First-principles data

orthorhombic Nb24Te7Br (space group Cmmm), far pair by DFT-r2SCAN => d_min(Br–Br) 7.446 angstrom
monoclinic Nb2Pt2S7Br (space group Cm), far pair by r2SCAN+D3(BJ) => d_min(Br–Br) 6.569 angstrom
monoclinic Cs4Tl2Rh2BrCl11 (space group Pm), close pair by DFT-HSE06 => d_min(Br–Br) 3.488 angstrom